rhombohedral RbGeBr₃; r2SCAN; shear modulus μ 6 GPa; Young's modulus E 15 GPa
SbAs₂ in P3̄m1; r2SCAN; shear modulus μ 20 GPa; Young's modulus E 51 GPa
CuTe₂Cl in P2₁/c; r2SCAN+rVV10; shear modulus μ 13 GPa; Young's modulus E 32 GPa
Rh₃GdSi₂ in P6/mmm; r2SCAN; shear modulus μ 108.1 GPa; Young's modulus E 272 GPa
Ni₂CoB₂ in C2/m; r2SCAN; shear modulus μ 116 GPa; Young's modulus E 304 GPa
VNbB₄ in P6/mmm; r2SCAN; shear modulus μ 233.5 GPa; Young's modulus E 554 GPa
Cu₃Pt₂Ir₃ in P6̄m2; r2SCAN; shear modulus μ 108 GPa; Young's modulus E 285 GPa
MgS in R3m; r2SCAN; shear modulus μ 26.3 GPa; Young's modulus E 70 GPa
GdCu2 in Imma; PBE; shear modulus μ 22.3 GPa; Young's modulus E 61 GPa
MnO2 in Pnma; r2SCAN+U; shear modulus μ 99 GPa; Young's modulus E 257 GPa
TlNaS₃ in Cmc2₁, nonmagnetic calculation; r2SCAN+rVV10; shear modulus μ 12 GPa; Young's modulus E 31 GPa
La2MnO2Cl4 in P-4m2; r2SCAN+rVV10; shear modulus μ 19 GPa; Young's modulus E 50 GPa
Re₂TlRbO₈ in I4̄; r2SCAN+rVV10; shear modulus μ 10 GPa; Young's modulus E 27 GPa
Ag₂Lu₂CaS₅ in Cm; r2SCAN; shear modulus μ 31 GPa; Young's modulus E 81 GPa
Nb₂C in Pnma; r2SCAN; shear modulus μ 126.8 GPa; Young's modulus E 323 GPa
RuDyB₂ in Pnma; PBE; shear modulus μ 109 GPa; Young's modulus E 274 GPa
BeZn₂F₆ in P3̄1m; r2SCAN+rVV10; shear modulus μ 51 GPa; Young's modulus E 136 GPa
SnLi₂TeO₆ in Pnn2; r2SCAN; shear modulus μ 64 GPa; Young's modulus E 162 GPa
Hf2AsTe in R3m; r2SCAN; shear modulus μ 47 GPa; Young's modulus E 123 GPa
CuNaO in P4/mmm; r2SCAN+rVV10; shear modulus μ 41 GPa; Young's modulus E 103 GPa
Sr6SbAsN2 in Fm-3m, no spin; r2SCAN+rVV10; shear modulus μ 43.4 GPa; Young's modulus E 102 GPa
Ni₂ThGe₂ in I4/mmm; r2SCAN; shear modulus μ 49 GPa; Young's modulus E 133 GPa
Sn₄Zn₃Y₄ in R3m, nonmagnetic calculation; r2SCAN; shear modulus μ 44 GPa; Young's modulus E 109 GPa
BaSiF6 in R-3m; r2SCAN; shear modulus μ 29 GPa; Young's modulus E 75 GPa
CsGeBr₂F in Cm; r2SCAN; shear modulus μ 5 GPa; Young's modulus E 13 GPa
Ga₂Co₄CrSi in P4/mmm; r2SCAN; shear modulus μ 99 GPa; Young's modulus E 256 GPa
Be₄NaRb₃As₄ in Cm; r2SCAN+rVV10; shear modulus μ 13.5 GPa; Young's modulus E 33.9 GPa
Sc₃Tm₃S₈ in R3̄m; PBE; shear modulus μ 53 GPa; Young's modulus E 132 GPa
fluorite-type SrCl₂ in Fm3̄m; r2SCAN+rVV10; shear modulus μ 16 GPa; Young's modulus E 42 GPa [lab value: shear modulus 14.34 GPa (fluorite, 300 K, Hill average of single-crystal constants, pulse ultrasonic elastic constants)]
zinc-blende HgTe; r2SCAN+rVV10; shear modulus μ 13 GPa; Young's modulus E 36 GPa [lab value: shear modulus 14.6 GPa (290 K, Hill average from single-crystal stiffnesses), Young's modulus 39.4 GPa (290 K, Hill average from single-crystal stiffnesses)]
PtOsTi₆ in Pm3̄; PBE; shear modulus μ 9 GPa; Young's modulus E 26 GPa
Co2BeSi in Fm-3m; r2SCAN; shear modulus μ 138 GPa; Young's modulus E 347 GPa